Crystal & Space group & Theory & Hill shear modulus [GPa] & Polycrystalline Young's modulus (Hill) [GPa] & c11 [GPa] & c12 [GPa] & c13 [GPa] & c33 [GPa] \\
\hline
intermetallic ScPt3Al2 & P63/mmc & PET-MAD-S 1.6 (machine-learned potential) & 77.74 & 200.1 & 287.2 & 126.1 & 94.45 & 223.7 \\